First-principles data

NaAlSiS<sub>4</sub> (I-4, #82) by r2SCAN => largest coupling of a longitudinal thickness vibration 3.6 %, largest longitudinal piezoelectric stress coefficient 0.33 C/m²
zincblende LiCl by r2SCAN => density 1.72 g/cm³, energy above competing phases 6 meV/atom, cohesive energy 3.50 eV/atom [measured: LiCl (Fm-3m): density 2.068 g/cm³ (single crystal, 295 K), cohesive energy 3.4 eV per atom]
Cs<sub>2</sub>Au (I4/mmm, #139) by r²SCAN+rVV10 => formation energy -0.21 eV/atom
Ca<sub>3</sub>La(BO<sub>3</sub>)<sub>3</sub> (Amm2, #38) by PBEsol => volume 12.6 Å³/atom